When an O atom (bonded to H and C, and to Al of the surface) of intact adsorbed acetic acid on pristine (1-102) facet of α-phase Al2O3 (surface coverage 0.82 nm⁻²) is calculated with r2SCAN ΔSCF on r2SCAN+rVV10 geometries (remark: at best metastable, as a reacted form is lower), the O 1s binding energy (referenced to the vacuum level of the adsorbate-free surface, calibrated to one measured line) is 538.58 eV, the O 1s CLS relative to the substrate component is 2.56 eV, the O 1s initial-state shift vs. the substrate line is 2.02 eV and the final-state contribution to the O 1s core-level shift relative to the substrate peak is 0.54 eV.
We ran harmonic transition-state theory on rev-vdW-DF2 on loss of a C atom from COH* to the Al-terminated NiAl(100) surface, leaving OH* + C* (remark: this method missed its lab check on barriers; the saddle has no imaginary mode on a rigid slab) and found that its log10 of the forward rate coefficient in s⁻¹ at 200 °C is 8.7, its log10 of the forward rate coefficient in s⁻¹ at 300 °C is 9.2, its log10 of the forward rate coefficient in s⁻¹ at 400 °C is 9.6 and its log10 of the backward rate constant in site⁻¹ s⁻¹ at 300 °C and unit coverages is -12.5.
When a surface W atom (bonded to H, O and 10 W; 1.2 Å below the adsorbate-free surface's top heavy atom) beside the adsorbed product of the step SiH3(NiPr2) → SiH3* + NiPr2* on W(110), with half a layer of O in threefold hollows (2×1) (coverage 0.88 per nm²) is calculated with r2SCAN+rVV10 (remark: the product may have lower forms), the interatomic distance between bonded W and H atoms is 2.06 Å, the interatomic distance between bonded W and O atoms is 2.08 Å, the smallest bond length d(W–W) is 2.65 Å and the longest W–W bond is 3.19 Å.
We ran DD-PBE0 on HSE06 geometries on Sn_{Ga}–Be_{Ga} in monoclinic Ga2O3 (charge +1, spin 1/2, on the Ga site with 4 O at a mean 1.84 Å and the Ga site with 6 O at a mean 2.00 Å, about Cs symmetry, nucleus: Sn with 6 O at 2.02 to 2.09 Å, part of the defect, 3.58 Å from the atom with the most spin) and found that its Voronoi atomic spin population ρ is 0.000 electrons.
When diffusion of Si along the Σ9 (221)[1-10] symmetric tilt grain boundary of fcc Rh is calculated with DFT (r2SCAN) (remark: this method missed its lab check), the relative energy of substitutional Si, referenced to the most stable Si state there is 0.00 eV, the energy of substitutional Si paired with an Rh-site vacancy, relative to the lowest-energy Si state there is 1.21 eV and the interstitial or interstitialcy Si defect energy, with the most stable Si state there as zero is 0.03 eV.
When Ge on Y's site next to N on O's site in cubic Y2O3 (space group Ia-3) (charge +3, spin 1/2, on the Y site with 6 O at a mean 2.28 Å, about C1 symmetry, nucleus: N with 1 O at 1.35 Å, 1 Ge at 1.90 Å and 1 Y at 3.13 Å, part of the defect and with the most spin) is calculated with hybrid DFT (HSE06), the ¹⁴N isotropic hyperfine coupling constant is 30.9 MHz, the ¹⁴N anisotropic hyperfine constant b (A∥ = a + 2b) is 36.9 MHz, the C_Q(¹⁴N) is -4.31 MHz, the electric field gradient asymmetry parameter is 0.89, the Voronoi atomic spin population ρ is 0.721 electrons and the s contribution to the site's PAW-sphere spin magnetisation is 0.020 electrons.
We ran DFT (r2SCAN) on an In atom (bonded to 5 O; to 6 O without the defect; 2.47 Å from the defect) at interstitial H (charge -1; as a hydroxyl; nearest metals In at 2.4 Å, In at 2.5 Å, In at 2.6 Å, Zn at 2.6 Å and In at 2.9 Å) in amorphous InZnO_x (In/Zn = 2/1) (remark: not checked against measurements; a learned potential made the glass; the structure isn't a minimum in HSE06; it may ionize in a larger cell; metals trap two of the electrons, and in HSE06 such forms are almost never as stable as charge +1; includes a lasting rearrangement of the glass; without the cell's charged background, about 0.2 eV higher per unit of positive charge; with the core hole its sign may differ) and found that its In 1s binding energy shift without final-state effects, relative to the In average in the defect-free film is -0.05 eV and its change in the atom's initial-state In 1s binding energy on introducing the defect is 0.16 eV.
When the band of the symmetric Ru-C stretch of CH bonded to two C and Ru (mixed with the skeletal bend at CH bonded to two C and Ru; one mode per cell) at the reacting site before the step C5H5* → C5H4* + H* (earlier: Cp is adsorbed alone) on bare Ru(0001) (1.0 nm² cell) is calculated with rev-vdW-DF2 (remark: such values missed their lab check in r2SCAN+rVV10), the vibrational frequency in the harmonic approximation is 307 cm⁻¹.
We ran HSE06 on r2SCAN geometries on a Ga atom (bonded to 4 O at 1.82 to 1.87 Å) in amorphous GaZnO_x (Ga/Zn = 1/5) (quenched sample no. 7, free of defects) (remark: such values missed their lab check; a learned potential made the glass; the sign means little, as η is near 1) and found that its NQCC C_Q for Ga-71 is 8.3 MHz.
We ran r2SCAN+rVV10 on the ligand transfer F* + SiCl4 → Cl* + SiFCl3, which hands Cl to a top Hf atom (originally bonded to 6 F; already with 1 Cl in place of as many F) on HfF4 (100) surface (surface area of 1.52 nm² per cell) (remark: this method missed its lab check on barriers) and found that its activation energy E_a, referenced to the adsorbed state is 0.86 eV, its apparent activation barrier relative to the separated reactants is 0.28 eV, its reverse activation barrier relative to the adsorbed products is 0.80 eV and its overall barrier height with desorption, max(E_j − E_i) for state j after state i is 0.86 eV.
When aqueous-phase rupture of the Si–H bond of Si(OH)3-H by the OH⁻ anion, with the N(CH3)4⁺ cation (3 more waters included explicitly, 1 mol dm⁻³ etchant with its components already associated, proceeds associatively, not by the lowest path found) is calculated with LC-ωPBE-D3(BJ)/SMD//B3LYP-D4 (remark: this method missed its lab check), the overall free-energy barrier ΔG‡ (25 °C, largest climb from the reactants or any earlier minimum) is 58.1 kJ/mol.
When the reaction Cu(OH)2* → Cu vacancy + Cu(OH)2(g) at a top Cu atom (originally bonded to 4 Cl) on CuCl2 (001) surface (surface area of 1.67 nm² per cell) is calculated with RPBE//r2SCAN+rVV10 (remark: not checked against measurements; a lower magnetic state may exist; a structure isn't fully relaxed; its electronic state is in doubt), the desorption energy of the volatile etch product is 2.03 eV.
When gaseous P(NH2)(NHtBu) (name: amido(tert-butylamido)phosphorus) is calculated with ωB97M-V//ωB97X-D3(BJ) (remark: not checked against measurements), the electron affinity E(optimized neutral) − E(optimized anion) is 0.49 eV.
We ran r2SCAN+rVV10 on a gain peak (mostly the antisymmetric N-H stretch of weakly hydrogen-bonded NH2 bonded to Si) in the infrared difference spectrum (after less before, reacting groups only, field normal to the surface, 20 cm-1 line width) of the step N-H* + HfCl4 → N-HfCl3* + HCl on (101)-oriented alpha-cristobalite SiO2 with 4.9 surface NH2 sites per nm² (in-plane cell area of 1.6 nm²) (remark: not checked against measurements; one of several forms of this termination; the product may have lower forms) and found that its IR intensity increase ΔI per cell, as one line of the same peak height is 2.4 km/mol.
When the reaction Ir(MeCp)(cod)* → Ir(cyclo[C(CH2)CHCHCHCH])(cod)* + H* on Ir(111) precovered with 3.7 NH per nm² (1.61 nm² cell, cod: 1,5-cyclooctadiene) is calculated with harmonic transition-state theory on optB88-vdW//rev-vdW-DF2 (remark: the same calculation in rev-vdW-DF2 missed its lab check on clean surfaces' barriers; the layer has a lower arrangement that the search missed; the search may have missed a lower arrangement of the layer; any barrier to entering the layer is left out; may be too fast, as any rise to the separated fragments isn't counted), the common logarithm of the reaction probability per surface collision from the gas phase at 300 °C, layer blocking not included is -5.0.
We ran B3LYP-D4/C-PCM with no outer waters on the aqueous species WO2(C2H2O3)(OH)⁻ (distorted square pyramidal, singlet, ligand bound by 1 alcohol O and 1 carboxyl O; ligand, in any protonation state: glycolate) and found that its largest harmonic wavenumber is 3789 cm⁻¹.
When Ga_{As} in GaAs (spin-polarized, total moment 1 μB at charge state -1 and 0 μB at charge state -2) is calculated with DFT (r2SCAN) (remark: such values missed their lab check), the Franck–Condon relaxation energy in charge state -1 after a vertical transition from charge state -2 is 0.14 eV, the Huang–Rhys factor in charge state -1, starting from the geometry of charge state -2 is 8.9, the ħΩ (charge -1, -1/-2 configuration coordinate) is 15 meV, the Franck–Condon relaxation energy in charge state -2 after a vertical transition from charge state -1 is 0.19 eV, the Huang–Rhys factor in charge state -2, starting from the geometry of charge state -1 is 10 and the ħΩ (charge -2, -1/-2 configuration coordinate) is 18 meV.
We ran LAK on r2SCAN geometries on an H atom (neighbours Zn at 1.68 Å (which has 3 O), In at 1.92 Å (5 O); nearest O at 2.70 and 2.81 Å) at an O vacancy holding one H (charge -1; as H on metal; the missing O was bonded to 2 In and 2 Zn; nearest metals Zn at 1.9 Å, In at 2.2 Å, In at 2.3 Å, Zn at 2.3 Å and Zn at 3.0 Å) in amorphous In-Ga-Zn-O (In:Ga:Zn = 3:1:1) (remark: such values missed their lab check, which had only other elements; a learned potential made the glass; it may ionize in a larger cell; metals trap two of the electrons, and in HSE06 such forms are almost never as stable as charge +1) and found that its quadrupolar coupling C_Q(²H) is 0.069 MHz and its quadrupolar asymmetry parameter η_Q is 0.15.
When a ferroelectric Pca2_1 HfO2(111) film sandwiched between Ru(0001) electrodes under short-circuit conditions (6 cation planes thick, hcp Ru strained to fit the film, abrupt single-domain model, polarization counted from cubic fluorite, with 1/2 H added for each outermost cation at its top interface, polarized toward the top interface) is calculated with TASK on r2SCAN+rVV10 geometries (remark: not checked against measurements), the E_z in the film (+z along the out-of-plane polarization) is 0.9 MV/cm.
When Si_{Al}–Li_{Al} in AlN (net charge -1 e) is calculated with DFT (r2SCAN), the atoms-in-molecules (AIM) charge of one nitrogen atom 3.2 Å from the defect's center is -2.38 e, the atoms-in-molecules (AIM) charge of one nitrogen atom 3.4 Å from the defect's center is -2.35 e, the ⟨q_Bader⟩ over 2 Al atoms at 3.4 Å from the defect centre is 2.40 e, the ⟨q_Bader⟩ over 2 Al atoms at 4.0 Å from the defect centre is 2.40 e, the ⟨q_Bader⟩ over 2 Al atoms at 4.1 Å from the defect centre is 2.40 e and the atoms-in-molecules (AIM) charge of one aluminum atom 4.6 Å from the defect's center is 2.40 e.
We ran HSE06 on r2SCAN geometries on bulk Ge (Fd-3m) containing S_Ge defects at a site fraction of 0.781% (3.4×10²⁰ cm⁻³) (neutral dopants in a periodic supercell, undoped r2SCAN lattice parameters, without SOC, CBM taken at L) (remark: not checked against measurements; its carriers are neither clearly free nor bound) and found that its calculated average in-gap impurity band energy relative to the VBM is 0.55 eV, its calculated lower edge of the in-gap impurity band relative to the VBM is 0.03 eV, its calculated E_max(in-gap impurity band) − E_v is 0.83 eV, its filling factor of the impurity band within the energy gap is 68 %, its percentage sulfur character of the dopant-induced band in the gap is 10 % and its combined contribution of the sites adjacent to the S dopant to the in-gap defect band is 34 %.
We ran hybrid DFT (HSE06) on N on O's site next to Zn on Ga's site in InGaZnO4 (space group P2/m) (with its cations ordered, on the O site with 2 Ga + 2 Zn neighbours at a mean 2.03 Å, net spin 1 μB at charge -1 and 0 μB at charge -2) (remark: the pair isn't bound at some charges; such barriers missed their lab check, and real ones can be far lower) and found that its classical barrier for electron capture at charge state -1 (configuration-coordinate diagram) is 0.15 eV, its electron capture barrier from Marcus theory (initial charge state -1) is 0.13 eV, its classical barrier to hole trapping by the defect in charge state -2, from configuration-coordinate curves is 1.21 eV and its Marcus hole-capture barrier, q = -2 is 0.48 eV.
We ran PBEsol on r2SCAN geometries on interstitial Hf in amorphous Cu50Ta50 (relaxation started from the biggest holes in the network, averaged over sites) (remark: the same calculation in r2SCAN missed its lab check; a learned potential made the glass; some hops end in hardly any well; single hops understate the barrier to diffusion) and found that its migration barrier of the lowest-energy single hop, relative to its starting site is 1.44 eV.
We ran DFT (r2SCAN) on InAs (space group F-43m) (under a constant hydrostatic pressure of 8 GPa, in tension along [111], other stresses relaxed, stress and strain counted from the hydrostatic state) and found that its deformation enthalpy at 15% elongation is 183.0 meV atom⁻¹, its deformation enthalpy at 17.5% elongation is 243.9 meV atom⁻¹, its deformation enthalpy at 20% elongation is 309.6 meV atom⁻¹, its deformation enthalpy at 22.5% elongation is 377.7 meV atom⁻¹, its deformation enthalpy at 25% elongation is 445.9 meV atom⁻¹ and its deformation enthalpy at 27.5% elongation is 512.6 meV atom⁻¹.
When bond scission in adsorbed SiCl2F2 yielding SiClF2* + Cl* on the Ni/Si termination of NiSi(010) (Miller indices for b < a < c) is calculated with RPBE//rev-vdW-DF2 (remark: the reactant is unbound in this method, so this means little), the forward activation barrier from the adsorbed reactant is 0.70 eV.
When an O atom (bonded to 2 Ga and 1 Zn at 1.85 to 1.95 Å) in amorphous Ga-Zn oxide (Ga:Zn = 5:1) (defect-free, quenched sample 6) is calculated with HSE06 on r2SCAN geometries (remark: such values missed their lab check; a learned potential made the glass), the oxygen-17 quadrupolar coupling C_Q is 5.83 MHz.
When an ordered monolayer of the thiol C11H25NS (R-SH → RS* + ½ H2, R = 11-aminoundecyl) on unmodified aluminum (111) (coverage 4.15 molecules nm⁻², 2 per surface cell) is calculated with rev-vdW-DF2 (remark: not checked against measurements), the work function Φ of the uncoated substrate is 4.23 eV.
We ran hybrid DFT (HSE06) on a vanadium-on-Ti substitution in rutile TiO2 (spin-polarized, total moment 0 μB at charge state +1 and 1 μB at charge state 0) (remark: depends on the cell's size; such energies were too low in their lab check) and found that its vertical PL energy, conduction band electron captured by the defect at q = +1 is 0.37 eV and its vertical absorption energy for exciting an electron from the defect at charge 0 to the conduction band is 2.92 eV.
When the aqueous reaction H3PO4 + Zn(OH)(SH)(H2O)2 → Zn(OH)(OP(O)(OH)2)(H2O)2 + H2S (undissociated molecules at 1 mol/L in pure water, no explicit solvent) is calculated with r2SCAN-D4/SMD//B3LYP-D4 (remark: checked against only a few measurements), the ΔG at 25 °C is -22.9 kJ/mol.
When Cr_{Ga} in GaP (most stable geometry for each charge state) is calculated with hybrid DFT (HSE06) (remark: not checked against measurements), the diagonal component of the isotropic elastic dipole tensor, P_11 = P_22 = P_33 (charge state +1, E_F at VBM, positive for lattice expansion) is 0.2 eV.
When VC (space group Fm-3m) (tensile axis ∥ [111], all other σ_ij = 0) is calculated with DFT-PBEsol (remark: past the first instability in r2SCAN), the σ_true at 40% tensile strain is 78.3 GPa.
When Bi on Zn's site in MgZn3Se4 (space group P-43m) (an ordered alloy) is calculated with hybrid DFT (HSE06) (remark: spin-orbit coupling matters here, and is left out; a lower state may be missing; a charge may not be stable; the host's gap may be too narrow), the (0/-1) thermodynamic transition level above the valence band edge is 2.60 eV and the (0/-1) thermodynamic transition level below the conduction band edge is 0.04 eV.